Formula, Case, Theory, Remark, Thermochemical threshold at 0 K [eV]
gas-phase dissociative electron attachment e⁻ + NiCl2(SMe2) → NiCl(SMe2)⁻ + Cl, -, B2GP-PLYP-D3(BJ)//ωB97X-D3(BJ), not checked against measurements; the double hybrid and the other functionals disagree, 0.60
the gas-phase dissociative ionization e⁻ + HfCpH3 → HfH3⁺ + Cp + 2 e⁻, -, PBE0-D3(BJ)//ωB97X-D3(BJ), not checked against measurements, 12.22
reaction MoClBr(g) + e⁻ → MoBr⁺(g) + Cl⁻(g) + e⁻, -, B2GP-PLYP-D3(BJ)//ωB97X-D3(BJ), not checked against measurements, 8.39
the gas-phase dissociative ionization e⁻ + IrI(CO)2 → IrI(CO)⁺ + CO + 2 e⁻, -, B2GP-PLYP-D3(BJ)//ωB97X-D3(BJ), not checked against measurements, 11.36
the gas-phase dissociative electron attachment e⁻ + AlH2F → AlHF⁻ + H, -, ωB97M-V//ωB97X-D3(BJ), not checked against measurements, 2.26
gas-phase ion-pair formation e⁻ + AlMe(NEt2) → AlMe⁺ + NEt2⁻ + e⁻, -, CCSD(T)//ωB97X-D3(BJ), not checked against measurements, 9.48
gas-phase dissociative electron attachment e⁻ + BCl2(NMe2) → BCl2 + NMe2⁻, -, B2GP-PLYP-D3(BJ)//ωB97X-D3(BJ), not checked against measurements, 4.88
the gas-phase dissociative electron attachment e⁻ + NiI → Ni + I⁻, -, r2SCAN-D4//ωB97X-D3(BJ), not checked against measurements; an electronic state is unsure, -0.19
gas-phase dissociative electron attachment e⁻ + GeMe2F2 → GeMe2F⁻ + F, -, ωB97M-V//ωB97X-D3(BJ), not checked against measurements, 3.93
gas-phase dissociative electron attachment e⁻ + ZnMe(tBu) → Zn(tBu) + CH3⁻, -, PBE0-D3(BJ)//ωB97X-D3(BJ), not checked against measurements, 2.91
gas-phase electron-impact dissociative ionization e + RuCl₂(NH₂) → RuCl₂⁺ + NH₂ + 2e, -, B2GP-PLYP-D3(BJ)//ωB97X-D3(BJ), not checked against measurements, 11.96
the gas-phase ion-pair formation e⁻ + La(iPrCp) → La⁺ + iPrCp⁻ + e⁻, -, PBE0-D3(BJ)//ωB97X-D3(BJ), not checked against measurements; a ground state's spin is unsure; an atom's spin-orbit lowering may be too small, 7.88
gas-phase ion-pair formation e⁻ + SiMeF2 → SiMeF⁺ + F⁻ + e⁻, -, B2GP-PLYP-D3(BJ)//ωB97X-D3(BJ), not checked against measurements, 10.55
the gas-phase dissociative electron attachment e⁻ + SnHMe3 → SnHMe2⁻ + CH3, -, r2SCAN-D4//ωB97X-D3(BJ), not checked against measurements, 1.12
gas-phase dissociative electron attachment e⁻ + Zr(OMe)4(NH3) → Zr(OMe)4⁻ + NH3, -, ωB97M-V//ωB97X-D3(BJ), not checked against measurements, 1.07
gas-phase dissociative electron attachment e⁻ + GaMe2(OSiMe3) → GaMe2 + OSiMe3⁻, -, ωB97M-V//ωB97X-D3(BJ), not checked against measurements, 1.94
gas-phase DEA reaction e⁻ + TeBr → Te⁻ + Br, -, ωB97M-V//ωB97X-D3(BJ), not checked against measurements, 0.24
gas-phase dissociative electron attachment e⁻ + InMe3(PMe3) → InMe2(PMe3)⁻ + CH3, -, ωB97M-V//ωB97X-D3(BJ), not checked against measurements, 2.02
gas-phase dissociative ionization e⁻ + n-C3F7I → C2F5⁺ + CF2I + 2 e⁻, parent molecule: heptafluoro-1-iodopropane, B2GP-PLYP-D3(BJ)//ωB97X-D3(BJ), this method's mean absolute error is over its lab check's limit, 12.86
gas-phase dissociative electron attachment e⁻ + WCp(CO)2 → W(CO)2⁻ + Cp, -, ωB97M-V//ωB97X-D3(BJ), not checked against measurements; a ground state's spin is unsure; spin-contaminated, 3.49
gas-phase dissociative electron attachment e⁻ + SiH2Et → SiHEt⁻ + H, -, ωB97M-V//ωB97X-D3(BJ), not checked against measurements, 2.08
H⁻ production by DEA to gas-phase As₂H₄ with AsH₂AsH as the neutral fragment, parent molecule: diarsane, B2GP-PLYP-D3(BJ)//ωB97X-D3(BJ), not checked against measurements, 2.45
gas-phase dissociative ionization e⁻ + AcOnBu → CH3CH2CH2CH2O⁺ (rearranged) + CH3CO + 2 e⁻, parent molecule: butyl acetate, PBE0-D3(BJ)//ωB97X-D3(BJ), -, 10.22
gas-phase dissociative electron attachment e⁻ + Hf(EtCp)(NMe2)3 → Hf(NMe2)3 + EtCp⁻, -, PBE0-D3(BJ)//ωB97X-D3(BJ), not checked against measurements, 2.57